Ag3In4AsS6 (No. 146)
functional: r²SCAN
net spin moment: 0.0 μB/atom

YbRh3Ga2 (P6/mmm)
functional: r²SCAN
remark: the magnetic order is undecided
net spin moment: 0.1 μB/atom

RbDyP2O7 (No. 14)
functional: r²SCAN
remark: 4f moments left out
net spin moment: 0.0 μB/atom

LuSc3Se4 (No. 221)
functional: r²SCAN
net spin moment: 0.0 μB/atom